Simulation summary

Within HSE06 on r2SCAN geometries, an O atom (bonded to 2 In and 2 Zn; 3.91 Å from the defect) at interstitial H (charge +1; as a hydroxyl; nearest metals Zn at 2.5 Å, Ga at 2.6 Å, Zn at 2.6 Å, In at 2.6 Å and In at 2.8 Å) in amorphous InGaZnO4 of low density (4.75 g/cm³) (remark: such values missed their lab check; a learned potential made the glass; the sign means little, as η is near 1) is found to have a C_Q (e²qQ/h) of ¹⁷O of 2.52 MHz.